Computed values

formula & space group & system & functional & remark & work function Φ [eV] & experimental value \\
\hline
(110) WO2 surface & Fm-3m & slab thickness = 5.2 Å & GGA-PBEsol & - & 4.13 & WO2 (P21/c): work function 4.95 eV \\
(100) LaIr2GeSi surface & I4mm & slab thickness = 12.4 Å & HSE & - & 4.25 & - \\
(100) Ti2Ag surface & I4/mmm & slab thickness = 7.3 Å & BEEF-vdW & - & 3.68 & - \\
YScAg4 & P4/mmm & (110) surface, 10.1 Å film & vdW-DF3-opt2 & - & 4.03 & - \\
(110) MgYPdAu surface & F-43m & slab thickness = 7.2 Å & HSE & - & 3.37 & - \\
Nb2Co3Sn & - & (10-10)-oriented film, film thickness ~9 Å, plane indexed on the ordered lattice, Rh replacing the outermost Co atoms & r²SCAN & - & 4.38 & - \\
(100) CuSn4 surface & P4/nbm & slab thickness = 12.6 Å & MS0 & doubtful: the cells may differ in a second way, such as a distortion that only some of them made, so their differences needn't come from the stated change & 4.17 & - \\
(110) TaRuFeAl surface & F-43m & slab thickness = 17.0 Å & rMS-RPBEl & - & 4.46 & - \\
(11-20) TaNbC surface & P3m1 & slab thickness = 7.8 Å & MS-B86bl & - & 3.26 & - \\
(100) ordered Ta0.5Nb1.5C surface & Pmn2_1 & slab thickness = 9.2 Å & GGA-PBEsol & - & 3.52 & - \\
(11-20) TiZnGa surface & P-6m2 & slab thickness = 8.4 Å & r2SCAN+SOC & - & 4.63 & - \\
(10-10) SrCu3Si2 surface & P6_3/mmc & slab thickness = 7.0 Å & optPBE-vdW & - & 4.24 & - \\
(100) Nb8Sn surface & I4/mmm & slab thickness = 9.8 Å & r²SCAN & - & 3.82 & - \\
(11-20) PbSe surface & P6_3/mmc & slab thickness = 6.3 Å & GGA-PBEsol & - & 4.43 & - \\
(010) Sr2Pt2Sn surface & C2/c & slab thickness = 8.9 Å & HSE & - & 3.16 & - \\
CaTiIr2Ge & I-4m2 & (100) surface, 8.1 Å film & HSE12s & - & 3.66 & - \\